When AgSbSe (Pnma) is calculated with SOGGA, the ΔE$_{f}$ is -0.01 eV atom⁻¹. We ran hybrid DFT (HSE06) on Ti$_{4}$BN$_{3}$ (Pm-3m) (remark: doubtful: it includes the strain energy of another functional's geometry) and found that its ΔE$_{f}$ is -1.57 eV atom⁻¹. When CaCu2Au3 (P6/mmm) is calculated with r²SCAN+SOC, the ΔE$_{f}$ is -0.37 eV atom⁻¹. We ran vdW-DF3-opt1 on TaNbAsSb (Pmm2) and found that its ΔE$_{f}$ is -0.31 eV atom⁻¹. When TiPdNiAl (F-43m) is calculated with DFT (PBEsol), the ΔE$_{f}$ is -0.67 eV atom⁻¹. We ran hybrid DFT (HSE06) on LiRuCl6 (R-3) (remark: not the ground state) and found that its ΔE$_{f}$ is -0.82 eV atom⁻¹. When AgIn$_{2}$NiBiSb (C2) is calculated with hybrid DFT (HSE06), the ΔE$_{f}$ is 0.05 eV atom⁻¹. We ran DFT (r2SCAN) on HfCo$_{3}$Al$_{2}$ (P4/mmm) and found that its ΔE$_{f}$ is -0.40 eV atom⁻¹. We ran MACE-MPA-0 (machine-learned potential) on Ni2Cu3Al2 (C2/m) and found that its ΔE$_{f}$ is -0.31 eV atom⁻¹. We ran DFT (r2SCAN) on W$_{2}$GaC (P6$_{3}$/mmc) and found that its ΔE$_{f}$ is 0.08 eV atom⁻¹. When InSn$_{2}$ (Fmmm) is calculated with vdW-DF-cx, the ΔE$_{f}$ is -0.03 eV atom⁻¹. We ran PET-OMat-S (machine-learned potential) on In3Al2P4Sb (Imm2) and found that its ΔE$_{f}$ is -0.29 eV atom⁻¹. We ran DFT-LDA on CaScCu2Ge2 (P-3m1) and found that its ΔE$_{f}$ is -0.63 eV atom⁻¹. We ran PET-OMAD-S (machine-learned potential) on Be$_{4}$IrGa (F-43m) and found that its ΔE$_{f}$ is -0.41 eV atom⁻¹. When Ga$_{2}$Al$_{2}$PBi$_{3}$ (P3m1) is calculated with PET-MAD-S 1.6 (machine-learned potential), the ΔE$_{f}$ is -0.08 eV atom⁻¹. We ran AM05 on KSePTe (Cc) (remark: doubtful: it includes the strain energy of another functional's geometry) and found that its ΔE$_{f}$ is -0.39 eV atom⁻¹. When Cu2CdSiS2Te2 (C2) is calculated with PET-OMat-S (machine-learned potential), the ΔE$_{f}$ is -0.32 eV atom⁻¹. We ran DFT (r2SCAN) on CaLaPdAg (F-43m) and found that its ΔE$_{f}$ is -0.51 eV atom⁻¹. When Zn$_{3}$Si (Pmm2) is calculated with DFT (PBEsol), the ΔE$_{f}$ is 0.19 eV atom⁻¹. When InAlS$_{3}$ (R3c) is calculated with DFT (PBEsol), the ΔE$_{f}$ is -0.81 eV atom⁻¹. When In6GaPAs6 (R3m) is calculated with DFT (r2SCAN), the ΔE$_{f}$ is -0.37 eV atom⁻¹. We ran PET-OMat-S (machine-learned potential) on Ag$_{3}$AuSn$_{2}$ (P-3m1) and found that its ΔE$_{f}$ is 0.03 eV atom⁻¹. When VSi$_{3}$C$_{4}$ (Cm) is calculated with DFT (r2SCAN), the ΔE$_{f}$ is -0.13 eV atom⁻¹. We ran DFT (PBEsol) on SrPbFeBiO$_{6}$ (F-43m) (remark: not the ground state) and found that its ΔE$_{f}$ is -1.50 eV atom⁻¹. We ran DFT (r2SCAN) on Ti$_{6}$Si$_{2}$C (P4/mmm) and found that its ΔE$_{f}$ is -0.59 eV atom⁻¹. We ran PET-OMat-S+D3(BJ) (machine-learned potential) on Ba$_{4}$CaTe$_{5}$ (I4/mmm) and found that its ΔE$_{f}$ is -1.73 eV atom⁻¹. We ran DFT (r2SCAN) on Nb$_{2}$ZnC (P6$_{3}$/mmc) and found that its ΔE$_{f}$ is -0.46 eV atom⁻¹. When GaGeSb (R-3m) is calculated with PET-OMAD-S (machine-learned potential), the ΔE$_{f}$ is 0.00 eV atom⁻¹. We ran r²SCAN+rVV10 on Ti2WAl5 (Pmm2) and found that its ΔE$_{f}$ is -0.30 eV atom⁻¹. When In$_{2}$Ga$_{4}$AsP$_{3}$Sb$_{2}$ (C2) is calculated with optB86b-vdW (remark: doubtful: it includes the strain energy of another functional's geometry), the ΔE$_{f}$ is -0.18 eV atom⁻¹. We ran PET-OMat-S (machine-learned potential) on Ge$_{2}$Si$_{5}$C (Cmm2) and found that its ΔE$_{f}$ is 0.22 eV atom⁻¹. When InSbTe$_{2}$Se (P2$_{1}$/m) is calculated with HSE06+D3(BJ), the ΔE$_{f}$ is -0.15 eV atom⁻¹.